Calculated properties

- TaPd (P4/nmm), +3% biaxial strain in the (001) plane: r²SCAN DOS near EF (about ±0.2 eV) 0.520 states/eV per atom, Fermi velocity averaged over the Fermi surface 4.580 10⁵ m/s, ΔE vs. the undeformed cell 27.58 meV/atom, half-trace of the in-plane stress tensor (compression negative) 8.796 GPa
- In2Al3ZnCa3 (P-62m): optB88-vdW DOS near EF (about ±0.2 eV) 0.411 states/eV per atom
- LuCoIrGe2 (I-4m2), +1.5% biaxial strain in the (001) plane: rev-vdW-DF2 DOS near EF (about ±0.2 eV) 0.536 states/eV per atom, ΔE vs. the undeformed cell 5.735 meV/atom, half-trace of the in-plane stress tensor (compression negative) 3.298 GPa
- Ti3TaC2N2 (P-6m2): LDA (VWN) DOS near EF (about ±0.2 eV) 0.392 states/eV per atom
- Cr3Si-type PtTi3: HSE03 DOS near EF (about ±0.2 eV) 0.943 states/eV per atom
- Ir4Cu3 (R3), at 5 GPa: LDA DOS near EF (about ±0.2 eV) 0.955 states/eV per atom
- Al4CuIr (I422): PBEsol DOS near EF (about ±0.2 eV) 0.370 states/eV per atom, intraband plasma frequency ωp (isotropic average) 5.681 eV, ħω_p,ab 6.044 eV, c-axis Drude plasma frequency 4.874 eV, mean ρ0 × λ over crystal directions 11.52 10⁻¹⁶ Ω m², in-plane ρλ product 10.15 10⁻¹⁶ Ω m²
- ScNi5 (F-43m), +1.6% biaxial strain in the (111) plane, other dimensions held: rSCAN DOS near EF (about ±0.2 eV) 1.389 states/eV per atom
- Sn2Ru2LaSr (P4mm): r2SCAN+SOC DOS near EF (about ±0.2 eV) 0.724 states/eV per atom
- Sc2TiN2 (R-3m): MS0 DOS near EF (about ±0.2 eV) 0.390 states/eV per atom
- RuMo2Al (Ama2): SCAN DOS near EF (about ±0.2 eV) 0.682 states/eV per atom
- cubic zirconium monocarbide, -1% uniaxial strain parallel to [111]: SG4 DOS near EF (about ±0.2 eV) 0.152 states/eV per atom, Fermi velocity averaged over the Fermi surface 5.480 10⁵ m/s, ΔE vs. the undeformed cell 1.587 meV/atom, applied uniaxial stress (σ > 0 for tension) -3.884 GPa
- AgTi (Pmma): LDA DOS near EF (about ±0.2 eV) 1.432 states/eV per atom, Fermi velocity averaged over the Fermi surface 2.419 10⁵ m/s, spin polarization P close to the Fermi level -8.77 %, maximum site-projected spin moment 0.288 μB
- hcp cadmium metal (P63/mmc): LDA DOS near EF (about ±0.2 eV) 0.227 states/eV per atom, Fermi velocity averaged over the Fermi surface 14.02 10⁵ m/s, intraband plasma frequency ωp (isotropic average) 7.948 eV, ħω_p,ab 7.872 eV, c-axis Drude plasma frequency 8.098 eV, mean ρ0 × λ over crystal directions 11.91 10⁻¹⁶ Ω m²
- MoRuGe (P-6m2): PBEsol+SOC DOS near EF (about ±0.2 eV) 0.380 states/eV per atom, Fermi velocity averaged over the Fermi surface 5.101 10⁵ m/s
- Ca3SrGe4 (Cm), -1% uniaxial strain parallel to [100]: r²SCAN DOS near EF (about ±0.2 eV) 0.353 states/eV per atom, ΔE vs. the undeformed cell 0.674 meV/atom, applied uniaxial stress (σ > 0 for tension) -0.902 GPa